At the AM05 level, a thin film exposing the (110) face of aluminium arsenide (AlAs) (about 10 Å thick, with Sb for the outermost As) shows a computed bandgap of 0.27 eV.
According to PBEsol, a (10-10)-oriented surface of H4NF-I (7.5 Å film) (remark: doubtful) has a computed bandgap of 9.14 eV.